Pd3Au4Al4 (Immm) | r2SCAN | average Pd Bader charge -1.09 e | average Au Bader charge -1.02 e | average Al Bader charge 1.84 e
Sc2IrGa (Fm-3m, cubic) | r2SCAN | average Sc Bader charge 1.56 e | average Ir Bader charge -2.30 e | average Ga Bader charge -0.82 e
Cs3Nb2Se11 (P21/c, monoclinic) | r2SCAN+rVV10 | average Cs Bader charge 0.82 e | average Nb Bader charge 1.72 e | average Se Bader charge -0.54 e
Y3ZrSb4 (Cmmm, orthorhombic) | r2SCAN+rVV10 | average Y Bader charge 1.70 e | average Zr Bader charge 1.59 e | average Sb Bader charge -1.67 e